We ran r2SCAN on HSE06 geometries on the As–Cl complex (As_{Si}–Cl_{C}) in 4H-SiC in P63mc, hexagonal (4H polytype, charge +1, spin 1/2, on the hexagonal site of C and the hexagonal site of Si, about Cs symmetry, nucleus: Si with 4 C at 1.89 to 1.90 Å, 2.65 Å from the atom with the most spin) and found that its net spin on the atom (in its Voronoi cell) is 0.052 electrons.
We ran PBEsol on HSE06 geometries on the Ca–Nb complex (Ca_{Hf}–Nb_{Hf}) in m-HfO2 (charge -2, spin 1/2, about C1 symmetry, nucleus: Hf with 7 O at 2.06 to 2.26 Å, 3.44 Å from the atom with the most spin) and found that its net spin on the atom (in its Voronoi cell) is 0.011 electrons.
We ran DD-PBE0 on HSE06 geometries on the La–vacancy complex (La_{Hf}–V_{O}) in ordered Hf0.5Zr0.5O2 in Pc, monoclinic (polar orthorhombic phase, Hf and Zr in alternate (001) planes, charge 0, spin 1/2, on the O site with 2 Hf and 1 Zr at a mean 2.11 Å, about C1 symmetry, nucleus: La with 7 O at 2.30 to 2.82 Å, part of the defect, 3.7 Å from the atom with the most spin) and found that its net spin on the atom (in its Voronoi cell) is 0.193 electrons.
We ran r2SCAN on HSE06 geometries on the N–N complex (N_{O}–N_{O}) in HfSiO4 in I41/amd, tetragonal (charge -1, spin 1/2, about C1 symmetry, nucleus: Si with 3 O at 1.62 to 1.63 Å and 1 N at 1.70 Å, 1.7 Å from the atom with the most spin) (remark: this charge is never the stable one) and found that its net spin on the atom (in its Voronoi cell) is 0.010 electrons.